Computed values

Crystal  Space group  System  Method  Remark  Calculated VBM–CBM gap [eV]  expt.
HgAgCa2As2  P-6m2, No. 187  in the Ca2AgAuAs2 lattice  r2SCAN-L  -  0.00  -
rutile SnO2  P4_2/mnm, No. 136  +0.75% [110]/[001] shear strain  evGW@r2SCAN  -  3.62  unstrained SnO2 (P42/mnm): band gap = 3.5 eV (approximate)
Sn3S4Te2  P3m1, No. 156  in the Mo3S4Te2 lattice  HSE06+D3(BJ)  -  0.00  -
PtSnO4  Cmmm, No. 65  biaxial ε∥ = +0.75%, (100) plane  HSE06  -  1.44  -
GdKSe2  R-3m  -  B3PW91  -  2.96  -
Ta2O5  C2/m  +2.4% uniaxial strain along [001], other dimensions held  GW (G0W0 from HSE06)  -  5.58  Ta2O5 (phase not stated): band gap = 4.0 eV (n-type)
trirutile-type TiLi2F6  -  -  evGW0@r2SCAN  -  9.53  -
Nb5W4Mo  P4/mmm  -  PBEsol  -  0.00  -
Fe2P-type Pd2Si  -  biaxial ε∥ = +1%, (10-10) plane  HSE06  -  0.00  unstrained Pd2Si (P-62m): band gap = 0 eV (a metal, no gap)
CdPb2S3  I4/mmm, No. 139  biaxial ε∥ = +1.5%, (110) plane  LDA (VWN)  doubtful: the gap is so narrow that the bands may be crossed or inverted  0.13  -
Cd2SnSiAs4  I-42m  -  PBEsol  -  0.00  -
Sn2SeTe  Pmn2_1, No. 31  uniaxial strain ∥ [100]: +0.8%  HSE06  -  0.82  -